A substitutional Ga impurity at the Al site adjacent to a N vacancy defect (GaAl–VN) in wurtzite aluminium nitride (space group P63mc, #186) (charge 0, spin 1/2, about C1 symmetry, nucleus: N with 3 Al at 1.86 to 1.87 Å and 1 Ga at 1.99 Å, 1.99 Å from the atom with the most spin) was studied in DD-PBE0 on HSE06 geometries, where its isotropic ¹⁴N hyperfine coupling a equals 25.3 MHz, its axial ¹⁴N hyperfine coupling b (A∥ = a + 2b) equals 3.13 MHz, its quadrupole coupling eQVzz/h of ¹⁴N equals 0.90 MHz and its net spin on the atom (in its Voronoi cell) equals 0.068 electrons. A substitutional vanadium impurity at the Si site in β-trisilicon tetranitride (space group P63/m, #176) (charge -2, spin 3/2, about Cs symmetry, nucleus: N with 2 Si at 1.63 to 1.65 Å and 1 V at 1.98 Å, 1.98 Å from the atom with the most spin, mean of 2 alike) was studied in PBEsol on HSE06 geometries, where its isotropic ¹⁴N hyperfine coupling a equals -2.93 MHz, its axial ¹⁴N hyperfine coupling b (A∥ = a + 2b) equals 0.32 MHz, its quadrupole coupling eQVzz/h of ¹⁴N equals 1.07 MHz and its net spin on the atom (in its Voronoi cell) equals 0.068 electrons. Interstitial Au in wurtzite GaN (space group P63mc) (charge +2, spin 1/2, about Cs symmetry, nucleus: N with 4 Ga at 1.92 to 1.95 Å, 2.91 Å from the atom with the most spin, mean of 2 alike) was studied in PBEsol on HSE06 geometries, where its isotropic ¹⁴N hyperfine coupling a equals 3.04 MHz, its axial ¹⁴N hyperfine coupling b (A∥ = a + 2b) equals 2.24 MHz and its net spin on the atom (in its Voronoi cell) equals 0.041 electrons. Within DD-PBE0 on HSE06 geometries, a substitutional Cr impurity at the B site (CrB) in boron nitride (space group F-43m, #216) (charge -2, spin 5/2, about Td symmetry, nucleus: N with 3 B at 1.48 Å and 1 Cr at 1.88 Å, 1.88 Å from the atom with the most spin, mean of 4 alike) is found to have an isotropic ¹⁴N hyperfine coupling a of -2.21 MHz, an axial ¹⁴N hyperfine coupling b (A∥ = a + 2b) of 0.26 MHz, a quadrupole coupling eQVzz/h of ¹⁴N of -2.99 MHz and a net spin on the atom (in its Voronoi cell) of 0.074 electrons. Within DD-PBE0 on HSE06 geometries, a substitutional C impurity at the N site adjacent to a N-on-O antisite defect (CN–NO) in sinoite (disilicon dinitride oxide) (charge +1, spin 1/2, about C1 symmetry, nucleus: N with 1 C at 1.48 Å and 2 Si at 1.71 to 1.87 Å, part of the defect and with the most spin) is found to have an isotropic ¹⁴N hyperfine coupling a of 22.1 MHz, an axial ¹⁴N hyperfine coupling b (A∥ = a + 2b) of 24.3 MHz, a quadrupole coupling eQVzz/h of ¹⁴N of -3.31 MHz and a net spin on the atom (in its Voronoi cell) of 0.469 electrons. Within r²SCAN on HSE06 geometries, Al on Si's site next to N on O's site in HfSiO4 (space group I41/amd) (charge +3, spin 1/2, about C1 symmetry, nucleus: N with 1 O at 1.16 Å, part of the defect and with the most spin) (remark: in a test radical the isotropic part was over 25% off the all-electron value) is found to have an isotropic ¹⁴N hyperfine coupling a of 35.2 MHz and an axial ¹⁴N hyperfine coupling b (A∥ = a + 2b) of 42.6 MHz.